Calculated properties

Task: estimate the PET-OMat-S (machine-learned potential) result for V₈Mo₃WNi₄ (I4/mmm, #139) (remark: doubtful: the cell and its end members may not have kept one structure).
Answer: formation energy referenced to the P4/mmm phases of V₂MoNi and V₂WNi 0.212 meV/atom